First-principles data

Compound; Symmetry; Case; Theory; Remark; Result; measured
indium gallium antimonide (InGaSb₂); -; film with its surfaces parallel to the (112̄0) planes, approx. thickness 9 Å, As instead of the outermost Sb; HSE06@PBE; -; computed direct band gap 1.574 eV; -
Pb6S5Se; P-3m1; (10-10) surface, 3.6 Å film; DFT (PBEsol); -; surface energy per unit area 0.48 J/m2; -
zinc-blende silver iodide; -; -; HSE06@PBE; -; "computed largest E_g near the Fermi energy 2.463 eV; computed HOMO-LUMO gap 2.463 eV"; band gap = 2.8 eV (zincblende)
zirconium vanadium carbide (Zr₃VC₄); Pm3̄m; molybdenum atom occupying a vanadium lattice site, 1 out of 4; PET-MAD-S 1.6 (machine-learned potential); -; energy of substitution 0.43 eV; -
hafnium oxide (HfO₂); Pbca; (001) surface, 10.1 Å slab; optB88-vdW; doubtful: it includes the strain energy of another functional's geometry; surface energy per unit area 2.08 J/m2; -
Mo₃SeS₅; -; isolated sheet; DFT (PBEsol); doubtful; electron affinity 4.42 eV; -
C40 niobium disilicide; -; (0001) surface, 8.8 Å slab; PET-MAD-S 1.6 (machine-learned potential); -; surface energy per unit area 2.25 J/m2; -
TaMo₄ intermetallic; Fmmm; (010) surface, 4.5 Å slab; PW91; doubtful: it includes the strain energy of another functional's geometry; surface energy per unit area 2.74 J/m2; -
Pb₄SSe₂Te; Pmmm; -; DFT-LDA; -; cell volume per atom 27.6 Å³ per atom; -
ZrN; P63/mmc; -; DFT-LDA; -; electronic DOS in a window of about ±0.4 eV centered on the Fermi energy 0.271 states/eV per atom; -
ThRhAl intermetallic; P6̄2m; zinc atom occupying an aluminum lattice site, dopant: Zn, 11.1%; DFT (PBEsol); -; electronic DOS in a window of about ±0.4 eV centered on the Fermi energy 0.675 states/eV per atom; -
antimony trisulfide (Sb₂S₃); R3̄m; isolated sheet, layer count 3; PBE+D3(BJ); -; ionization potential (IP) 5.51 eV; -
alpha-beryllium chloride; -; selenium atom occupying a chlorine lattice site, dopant: Se, 25%; HSE06@PBE; -; "computed largest E_g near the Fermi energy 3.937 eV; computed HOMO-LUMO gap 1.938 eV; cell spin magnetic moment 1 Bohr magnetons; max. atomic spin moment m_s 0.368 Bohr magnetons"; -
PbZnS2; R-3m; Bi substituting for Pb, under -4.5% of biaxial strain in the (0001) plane (on the ordered crystal's own axes), 1 in 8; rev-vdW-DF2; -; energy of substitution 0.98 eV; -
LiO₄Cl; Cmcm; -; SevenNet-0 (machine-learned potential); -; highest zone-center phonon frequency of the computed cell 1069 cm^-1; -
calcium magnesium metasilicate (CaMgSi₂O₆); R3̄; -; DFT (PBEsol); -; computed band gap 5.28 eV; -
HfCo₂ intermetallic; Fd3̄m; platinum atom occupying a cobalt lattice site, 1 out of 16; DFT (PBEsol); -; electronic DOS in a window of about ±0.4 eV centered on the Fermi energy 1.275 states/eV per atom; -
PZT 50/50 (Pb₂ZrTiO₆); P4mm; neutral lead vacancy (site 1 of 2), 30-atom host supercell, chemical potentials taken from the elemental phases; DFT (PBE); doubtful: it includes the strain energy of another functional's geometry; defect formation energy 3.95 eV; -
hafnium titanium nitride (HfTi₃N₄); R3̄m; bismuth atom occupying a hafnium lattice site, 1 out of 4; DFT (PBEsol); -; "length of lattice vector a 3.063 Å; lattice parameter c 29.86 Å; average distance from the impurity site to the 6 nearest atoms 2.342 Å; atomic volume change ΔΩ/Ω_0 2.809 %"; -
gallium aluminum nitride (Ga₂AlN₃); P6₃mc; neutral gallium vacancy (site 2 of 2), 48-site supercell; DFT (PBEsol); -; "cell spin magnetic moment 1 Bohr magnetons; max. atomic spin moment m_s 0.424 Bohr magnetons"; -
Cd3Ga2GeO8; Cm; -; DFT-LDA; -; average distance from Ga to its 6 nearest neighbors 2.065 Å; -
InZr₃CN₃; P4/mmm; -; DFT (PBEsol); -; cell volume per atom 12.3 Å³ per atom; -
Mg₄SeTe₃; Cm; -; DFT-LDA; -; computed band gap 1.90 eV; -
AgAu₂ intermetallic; Immm; gallium atom occupying a gold lattice site, dopant: Ga, 25%; DFT (PBEsol); -; electronic DOS in a window of about ±0.4 eV centered on the Fermi energy 0.289 states/eV per atom; -